First-principles data

[ωB97X-D3(BJ)] reaction of NbCl5 with CH3CH2OH to form Nb(CH3CH2O)Cl4 and HCl in the gas phase: interatomic distance R(Nb-O) of the newly created bond in the first product = 1.83 Å, Mayer bond order (MBO) of the newly formed Nb–O bond in the first product = 1.16, Hirshfeld partial charge on the Nb atom of the first product = 0.78 e, interatomic distance R(H-Cl) of the newly created bond in the second product = 1.28 Å, Mayer bond order of the second product's new hydrogen–chlorine bond = 0.99
[ωB97X-D3(BJ)] reaction of NbI5 with H2O2 to form Nb(OOH)I4 and HI in the gas phase: interatomic distance R(Nb-O) of the newly created bond in the first product = 1.95 Å, Mayer bond order (MBO) of the newly formed Nb–O bond in the first product = 1.35, Hirshfeld partial charge on the Nb atom of the first product = 0.53 e, interatomic distance R(H-I) of the newly created bond in the second product = 1.61 Å, Mayer bond order of the second product's new hydrogen–iodine bond = 0.99